Calculated properties

Task: estimate the r2SCAN result for Cr2 Ge1 Zn1 (space group No. 63).
Answer: density 6.88 g/cm³, cohesive energy 3.11 eV/atom and states at Fermi level 0.206 per eV per atom

Q: What does r2SCAN give for Ba2 O3 Sn1 (space group No. 14)?
A: The formation energy is -2.40 eV per atom.

Task: estimate the r2SCAN result for Cu2 Y1 (space group No. 74) (NSP calculation).
Answer: shear modulus 18.5 GPa and Young's modulus 51.8 GPa

Q: What does r2SCAN give for Ga1 Mo1 O4 (space group No. 88)?
A: The bulk modulus is 273 GPa.

Q: What does r2SCAN give for Au1 Cr1 Mg2 (space group No. 225)?
A: The magnetic moment is 0.00 μB per atom.

Q: What does r2SCAN give for Cr1 S3 Sn1 (space group No. 161)?
A: The largest atomic moment is 2.72 μB, the magnetisation is 0.28 T, the size of the spin polarisation at Fermi level is 11 % and the lead of parallel spins over the best other order is 77 meV per magnetic atom.

Q: What does r2SCAN give for O6 Ru1 Ti2 (space group No. 113)?
A: The formation energy is -2.60 eV per atom.

Task: estimate the r2SCAN+rVV10 result for ZrOSe (space group P213).
Answer: formation energy -2.67 eV per atom

Q: What does r2SCAN give for C2 Mo3 P1 (space group No. 187)?
A: The magnetic moment is 0.00 μB per atom.

Task: estimate the r2SCAN+DMFT at 600 K with a fixed double counting result for Co5 Fe3 (space group No. 123) (double counting: fixed, kelvin: 600).
Answer: magnetic ions' share of the states at the poorer edge of the gap by DMFT, taken as 0 if there is no gap or a wide band sets it 0.00 %

Task: estimate the r2SCAN+rVV10 result for Se5 Ti2 (space group No. 166).
Answer: formation energy -0.89 eV per atom

Q: What does r2SCAN+rVV10 give for Mg2 Se1 Te1 (space group No. 122)?
A: The formation energy is -1.23 eV per atom.